Formula  Space group  Case  experiment  Functional  Remark  Result
SnO  R3, No. 146  -  -  r²SCAN+rVV10  -  net magnetization 0.00 μB/atom
ScTiH4  P4/mmm, No. 123  -  -  r²SCAN  -  density 3.32 g/cm^3; E_hull (compound itself excluded from the hull) -4 meV atom⁻¹; cohesive energy (E_coh) 3.66 eV per atom; DOS at the Fermi level 0.07 per eV per atom
BaSr8La3O12  P4/mmm, No. 123  -  -  r²SCAN  -  shear modulus 59 GPa; elastic modulus (E) 148 GPa
ordered HgW1.5Mo0.5Se3S  P-3m1, No. 164  -  -  r²SCAN+rVV10  -  ΔEf -0.61 eV per atom
(ClF2)(PF6)  C2/c, No. 15  -  -  BSE on r²SCAN  -  Cl K-edge XLD 2.06 Mb; BSE depth of the lowest-energy Cl K-edge XAS peak below the CBM 7.1 eV
Cu4Si5S8  I-4m2, No. 119  (110)-oriented surface  -  r²SCAN  -  surface energy σ 0.31 J/m2
Ta3S4  P63/m  -  -  r²SCAN  -  width of the photon-energy interval showing hyperbolic behaviour 0.08 eV; C* (CIE L*C*h) 1; L* colour parameter 71; a* 0.00; b* (yellowness/blueness) 1; minimum plasma frequency over polarization directions 0.97 eV
Ba2AuAs  Cmcm  -  -  r²SCAN+rVV10  -  volume per atom 36.4 Å3/atom
PtBe4Al  P-6m2, No. 187  -  -  r²SCAN  -  ΔEf -0.36 eV per atom
Ta4CoSi  Cmme, No. 67  -  -  r²SCAN  -  theoretical bandgap 0.00 eV
Mg4Ti7VO16  R-3m  wavelength: 633, thickness: 10  -  r²SCAN  -  minimum plasma frequency over polarization directions 0.13 eV; middle principal plasma frequency normalised by the highest 0.23; width of the transparency window above the lowest plasmon 0.21 eV; reflectance at 633 nm 37 %; −ε1/ε2 at 633 nm 0.35; L* colour parameter 41
MnHf2S4  Fd-3m, No. 227  -  -  r²SCAN, for the best-conducting or the mean polarisation  above a zero of ε1 at 1.69 eV that is too damped to count  lowest plasmon energy for the most conductive or the average polarisation 19.87 eV
PtAu4  I4/mmm, No. 139  -  -  r²SCAN  -  theoretical bandgap 0.00 eV
Sc2Se3  R-3m, No. 166  -  Sc2Se3 (Fddd): band gap 2.13 eV  HSE  -  theoretical minimum direct energy gap 2.80 eV
Ti7N  R-3, No. 148  -  -  r²SCAN  the magnetic order is undecided  net magnetization 0.04 μB/atom
K2FeGeO4  I-4, No. 82  -  -  r²SCAN+U  -  frequency of the most intense infrared-active mode 702 cm-1; IR intensity of the strongest mode 1288 km/mol per formula unit; total integrated infrared absorption intensity per unit volume 32.83 km/mol per Å³; ratio of strongest-line to total infrared intensity (I_max/I_tot) 32 %; highest zone-centre vibrational wavenumber excluding the longitudinal-optical (LO) shift 764 cm-1
LiNiO2  I41/amd  -  -  r²SCAN+U  -  volume per atom 8.2 Å3/atom
Sc2TiO5  Cmc2_1, No. 36  -  -  r²SCAN  -  hydrostatic piezoelectric coefficient dh 0.2 pC/N; minimum principal strain per unit electric field along the polar axis -0.1 pC/N; largest shear piezoelectric strain constant 2.3 pC/N; max. thickness-shear k² 0.4 %
HfMo2O8  Pmn2_1, No. 31  -  -  HSE  -  theoretical minimum direct energy gap 4.92 eV
Ag3Cd3In  Ama2, No. 40  (100)-oriented surface  -  GGA-PBEsol  -  work function φ 4.39 eV
Bi2SnS4  Pnma  -  -  r²SCAN  -  volume per atom 26.1 Å3/atom
Ca3CoN3  P6_3/m, No. 176  -  -  r²SCAN  the magnetic order is undecided  largest local moment 2.24 Bohr magnetons; saturation magnetic polarisation Js 0.00 T
Rb3ReO5  P2_1/c, No. 14  (100)-oriented surface  -  r²SCAN  -  surface energy σ 0.23 J/m2
Rb4Cu2HgO4  Pmna, No. 53  -  -  r²SCAN+U  -  shear modulus 9 GPa; elastic modulus (E) 25 GPa
KOsCl6  R-3, No. 148  -  -  r²SCAN+rVV10  -  largest local moment 1.59 Bohr magnetons; saturation magnetic polarisation Js 0.00 T; E(lowest non-FM order) − E(FM) -39 meV per magnetic atom
Zr(CN2)2  Pbcn, No. 60  -  -  r²SCAN+rVV10  -  ΔEf -0.60 eV per atom
ordered SrZr0.5Ti0.5B2O6  P-1, No. 2  -  -  r²SCAN  -  volume per atom 11.7 Å3/atom
ScTiB4  Pmmm  (011) surface  -  r²SCAN  -  work function φ 2.85 eV
Na4SrBi2  R-3m, No. 166  -  -  HSE06+D3  -  theoretical bandgap 0.62 eV
Y8SiP6  Fm-3m, No. 225  -  -  a learned potential, quasi-harmonic to first order, on a structure that the potential relaxed and DFT didn't  -  direction-averaged linear CTE at 300 K (MLIP) 8.3 ×10⁻⁶ K⁻¹; average linear CTE (300–1000 K, MLIP) 8.9 ×10⁻⁶ K⁻¹; Grüneisen parameter γ at 300 K (MLIP) 1.27; MLIP-predicted isochoric thermal pressure coefficient at 300 K 2.01 MPa/K; MLIP-predicted coefficient of thermal expansion αa at 300 K 8.3 ×10⁻⁶ K⁻¹; coefficient of thermal expansion in the b direction at 300 K calculated with a machine learning interatomic potential 8.3 ×10⁻⁶ K⁻¹
ordered Hf0.75Ti0.25NiGe  Pm, No. 6  -  -  r²SCAN  -  K0 172 GPa
TiNiGe half-Heusler  -  -  -  r²SCAN+rVV10  -  K0 164 GPa